Calculated properties

[r2SCAN] polar orthorhombic HfO2 [Pca2_1, no. 29], vanadium diffusing interstitially, path: the lowest for long-range travel along one line, charge +2 (remark: depends on the cell's size; the supercell may bias an open shell's anisotropy; not checked against measurements): slope of migration energy vs. tensile biaxial strain in the (001) plane = 62 meV/%, change in migration barrier per unit tensile strain, uniaxial stress along [100] = 38 meV/%
[r2SCAN] 4H-SiC [P6_3mc, no. 186], vanadium diffusing interstitially, path: the lowest for long-range travel within one plane, charge +2 (remark: the supercell may bias an open shell's anisotropy; not checked against measurements): slope of migration energy vs. tensile biaxial strain in the (001) plane = 58 meV/%, (∂Em/∂ε)_min over orientations, uniaxial stress along [100], tension positive = -15 meV/%, maximum strain derivative of the migration barrier over orientations, uniaxial stress along [100] (tensile strain positive) = 68 meV/%